Simulation summary

We ran PBEsol on Hf4ZrRh (P4/mmm) (+1% uniaxial strain along [001]) and found that its D(E) averaged from about 0.2 eV below to about 0.2 eV above EF is 1.011 states/eV per atom, its strain energy per atom is 0.236 meV per atom and its uniaxial stress (tension positive) is 0.659 GPa.
When Lu₄CO₃ (Cmmm) is calculated with r2SCAN, the D(E) averaged from about 0.2 eV below to about 0.2 eV above EF is 0.253 states/eV per atom.
We ran LDA on GaCdBi2 (Fm-3m) (remark: doubtful) and found that its D(E) averaged from about 0.2 eV below to about 0.2 eV above EF is 0.465 states/eV per atom and its mean magnitude of the group velocity on the Fermi surface is 9.962 10⁵ m/s.
We ran r2SCAN on MnCo₂Ni₅ (Cmmm) and found that its D(E) averaged from about 0.2 eV below to about 0.2 eV above EF is 0.832 states/eV per atom, its spin polarization ratio near the Fermi energy is -63.91 % and its largest single-site spin moment (m_max) is 3.407 Bohr magnetons.
We ran PBEsol on V3GaC (Pm-3m) (on the lattice of Ti3GaC) and found that its D(E) averaged from about 0.2 eV below to about 0.2 eV above EF is 1.134 states/eV per atom, its spin polarization ratio near the Fermi energy is 11.57 %, its modulus of rigidity (Hill average) is 43.30 GPa, its aggregate Young's modulus Y (VRH) is 114.8 GPa, its elastic tensor component C11 is 184.6 GPa and its elastic tensor component C12 is 72.71 GPa.
When TiMoPtSi₃ (Amm2) is calculated with vdW-DF3-opt1, the D(E) averaged from about 0.2 eV below to about 0.2 eV above EF is 0.576 states/eV per atom.
We ran HSE06 on ZnBiP (P3m1) and found that its D(E) averaged from about 0.2 eV below to about 0.2 eV above EF is 0.310 states/eV per atom and its mean magnitude of the group velocity on the Fermi surface is 9.074 10⁵ m/s.
When TaZn₇ (Fm-3m) is calculated with OFR2, the D(E) averaged from about 0.2 eV below to about 0.2 eV above EF is 0.274 states/eV per atom.
We ran HSE12 on VRe₇ (P4/mmm) (on the lattice of VW7) and found that its D(E) averaged from about 0.2 eV below to about 0.2 eV above EF is 0.561 states/eV per atom.
We ran SCAN on VPdAu (Pmmm) (-1% uniaxial strain along [001]) and found that its D(E) averaged from about 0.2 eV below to about 0.2 eV above EF is 0.676 states/eV per atom.
When Zr₂CdN (Cmcm) is calculated with PBEsol, the D(E) averaged from about 0.2 eV below to about 0.2 eV above EF is 0.535 states/eV per atom, the modulus of rigidity (Hill average) is 76.10 GPa, the aggregate Young's modulus Y (VRH) is 192.7 GPa, the Poisson's ratio (Voigt–Reuss–Hill average) is 0.266, the polycrystalline longitudinal elastic wave velocity vl is 5.546 km/s and the transverse elastic wave velocity in the polycrystal is 3.132 km/s.
We ran HSE06 on ThPb (P4/mmm) and found that its D(E) averaged from about 0.2 eV below to about 0.2 eV above EF is 0.289 states/eV per atom and its mean magnitude of the group velocity on the Fermi surface is 5.102 10⁵ m/s.
When HfTiNbSn (P4mm) (-1.6% biaxial strain in the (001) plane) is calculated with TASK, the D(E) averaged from about 0.2 eV below to about 0.2 eV above EF is 0.571 states/eV per atom and the mean magnitude of the group velocity on the Fermi surface is 4.452 10⁵ m/s.
We ran HLE17 on NaSnTe₂ (I4/mcm) and found that its D(E) averaged from about 0.2 eV below to about 0.2 eV above EF is 0.305 states/eV per atom.
We ran PBEsol on Co2WAl2 (I4/mmm) and found that its D(E) averaged from about 0.2 eV below to about 0.2 eV above EF is 1.431 states/eV per atom, its spin polarization ratio near the Fermi energy is -63.71 % and its largest single-site spin moment (m_max) is 0.748 Bohr magnetons.
We ran PBEsol on Sc3N (R-3c) and found that its D(E) averaged from about 0.2 eV below to about 0.2 eV above EF is 1.321 states/eV per atom.
When PbHgTe₂ (P4/mmm) is calculated with LDA, the D(E) averaged from about 0.2 eV below to about 0.2 eV above EF is 0.574 states/eV per atom.
When Zr2Co6B (Fm-3m) is calculated with r2SCAN, the D(E) averaged from about 0.2 eV below to about 0.2 eV above EF is 0.324 states/eV per atom, the spin polarization ratio near the Fermi energy is -81.74 % and the largest single-site spin moment (m_max) is 0.735 Bohr magnetons.
When germanium(IV) selenide (R-3m) (on the lattice of HfSe2) is calculated with vdW-DF-cx, the D(E) averaged from about 0.2 eV below to about 0.2 eV above EF is 0.534 states/eV per atom and the mean magnitude of the group velocity on the Fermi surface is 2.959 10⁵ m/s.
When Ti₃As (Pm-3n) is calculated with PBEsol, the D(E) averaged from about 0.2 eV below to about 0.2 eV above EF is 1.481 states/eV per atom.
When CaIn₂Sb (P4/mmm) is calculated with HLE17, the D(E) averaged from about 0.2 eV below to about 0.2 eV above EF is 0.391 states/eV per atom.
We ran SOGGA on ScTiAg₄ (P4/mmm) (on the lattice of ScTiCu4) and found that its D(E) averaged from about 0.2 eV below to about 0.2 eV above EF is 0.377 states/eV per atom, its spin polarization ratio near the Fermi energy is 14.18 % and its largest single-site spin moment (m_max) is 0.321 Bohr magnetons.
When Cu₃Tl₂SeS (R3m) is calculated with BEEF-vdW, the D(E) averaged from about 0.2 eV below to about 0.2 eV above EF is 0.308 states/eV per atom.
We ran WC on FeB-type zirconium monogermanide (-1.5% biaxial strain in the (001) plane) and found that its D(E) averaged from about 0.2 eV below to about 0.2 eV above EF is 0.232 states/eV per atom.
We ran v2-sregTM on α-MoB2 (P6/mmm) (-0.5% uniaxial strain along [1-100]) and found that its D(E) averaged from about 0.2 eV below to about 0.2 eV above EF is 0.497 states/eV per atom and its mean magnitude of the group velocity on the Fermi surface is 6.438 10⁵ m/s.
We ran r²SCAN+rVV10 on PS2 (P-3m1) (on the lattice of AsS2) and found that its D(E) averaged from about 0.2 eV below to about 0.2 eV above EF is 0.453 states/eV per atom and its mean magnitude of the group velocity on the Fermi surface is 5.440 10⁵ m/s.
We ran HSE06 on Ni2PdSn2 (P3m1) and found that its D(E) averaged from about 0.2 eV below to about 0.2 eV above EF is 0.316 states/eV per atom.
We ran GAM on WTi₄ (C2/m) and found that its D(E) averaged from about 0.2 eV below to about 0.2 eV above EF is 1.456 states/eV per atom.
We ran vdW-DF-C09 on SrCuPb (P6₃/mmc) (on the lattice of SrCuGe) and found that its D(E) averaged from about 0.2 eV below to about 0.2 eV above EF is 0.766 states/eV per atom.
When Cu₄Si (I4/m) (+1% uniaxial strain along [110], other dimensions held) is calculated with HSE12, the D(E) averaged from about 0.2 eV below to about 0.2 eV above EF is 0.163 states/eV per atom.
We ran PBEsol on Pt₂Pd₃Si₄ (P3m1) and found that its D(E) averaged from about 0.2 eV below to about 0.2 eV above EF is 0.400 states/eV per atom.
We ran r2SCAN on SrScAg2Ga2 (P-3m1) (+0.75% uniaxial strain along [0001]) and found that its D(E) averaged from about 0.2 eV below to about 0.2 eV above EF is 0.472 states/eV per atom, its strain energy per atom is 0.348 meV per atom and its uniaxial stress (tension positive) is 0.652 GPa.